Computed values

Q: What does HSE06 hybrid DFT give for ordered BeTe0.75Se0.25 [Amm2, no. 38] (remark: doubtful: it includes the strain energy of another functional's geometry)?
A: The E_mix (ref. BeSe and BeTe, both P42/mnm) is 27.33 meV per atom.